First-principles data

Q: What does r²SCAN give for O_i near the a-ZrO₂/a-Al₂O₃ interface (5.1 Å from interface 2 in a-Al₂O₃, bonded to 2 O for q = +2 and to 3 Al for q = -2) (remark: one site in one model; shallow levels aren't counted; the defect moves or rebonds away from this site; its depth differs with its charge)?
A: The thermodynamically stable charge state with EF at the valence band maximum of amorphous ZrO₂ is 2 e and the equilibrium defect charge in the n-type limit, EF = EC of amorphous ZrO₂ is -2 e.